| formula | space group | system | method | result |
|---|---|---|---|---|
| SrMgAl4 | P6/mmm | - | vdW-DF-cx | volume per atom 22.3 Å³/atom |
| Y2CoRu3P4 | C222 | -1% biaxial strain in the (001) plane | PBEsol+DMFT | largest lasting magnetic moment of any d shell in the paramagnetic regime 0.332 Bohr magnetons; maximum instantaneous local moment of a d shell 1.438 Bohr magnetons; quasiparticle mass enhancement 1/Z 1.315 |
| LaPt2Al2B (lanthanum platinum aluminum boride) | P4/mmm | - | MS-PBEl | calculated Eg 0.00 eV |
| IrPt2Ni intermetallic | Pmmm | - | hybrid DFT (HSE06) | magnetization M 0.90 Bohr magnetons per atom |